First-principles data

We ran PET-OMat-S (machine-learned potential) on CoAg [P$\bar{6}$m2, no. 187] and found that its ΔH$_{f}$ is 0.44 eV atom⁻¹.
We ran rVV10 on CaSn$_{2}$ZnO$_{4}$ [P4mm, no. 99] and found that its ΔH$_{f}$ is -1.75 eV atom⁻¹.
We ran PET-OMAD-S (machine-learned potential) on PbMgSSe [P-6m2] (remark: doubtful: it includes the strain energy of another functional's geometry) and found that its ΔH$_{f}$ is -0.67 eV atom⁻¹.
When Ta$_{3}$NiGa$_{2}$B [Fd$\bar{3}$m, no. 227] is calculated with GGA-PBE, the ΔH$_{f}$ is -0.47 eV atom⁻¹.